Calculated properties

Crystal, Symmetry, System, Method, Result
Sc₃In₃Ga₂BAl₃N₁₂, No. 143, -, r²SCAN+D3(BJ)-ATM, electron effective mass 0.25 m_e
In₃Al₃PAs₅, No. 156, "substitutional zinc impurity at the aluminum site (Zn_Al) (site 2 of 3), 1-in-9 replacement", GGA-PBE, lattice constant a 4.156 Å; lattice constant c 20.71 Å; mean distance from the doped site to its 4 nearest neighbours 2.508 Å; change in volume per atom -0.266 %
InB3P2Sb2, R3m, "(11-20) surface, 9.3 Å film", r²SCAN, calculated smallest direct gap 0.786 eV
alpha-quartz SiO2, P3221, "neutral Li interstitial, 27-atom cell, O-rich", MACE-MPA-0 (machine-learned potential), formation energy -0.7 eV